Fe3Co5 [Cmmm], (111) surface by DFT (r2SCAN) => surface energy 2.8 J m⁻²